rev-vdW-DF2//r²SCAN+rVV10 gives the reaction Hf(OtBu)4 → Hf(OtBu)3* + OtBu* (Hf(OtBu)4 = tetrakis(tert-butoxo)hafnium) at a full inhibitor layer of (dimethylamino)trimethylsilane (bound by SiMe3(NMe2) → SiC5H14N* + ½ H2; 2.0 per nm²) on bare (110) face of tungsten (surface cell area 1.48 nm²) (remark: not checked against measurements; from a constrained structure, not a true saddle; the inhibitors move aside, over an unknown barrier) a transition-state energy (relative to the separated reactants) of 3.41 eV, an activation barrier (from the adsorbed state) of 4.05 eV and a shift of the transition-state energy by the inhibitor (inhibited less uninhibited surface, each at its best site) of 5.65 eV.

r²SCAN-D4//ωB97X-D3(BJ) predicts that gaseous FeOBr2 (name: dibromooxoiron) (remark: not checked against measurements) has a vertical ionization energy of 9.83 eV, an adiabatic ionization energy (the cation is rearranged) of 9.92 eV, a vertical electron affinity of 3.25 eV, an adiabatic electron affinity of 3.58 eV and an anion vertical detachment energy of 4.08 eV.